First-principles data

HISS run on BaSrSnTe₃ (C2/m, no. 12) (remark: doubtful: it includes the strain energy of another functional's geometry) finished: mixing enthalpy with respect to P3̄m1 Ba₂SnTe₃ and P3̄m1 Sr₂SnTe₃ = 0.975 meV/atom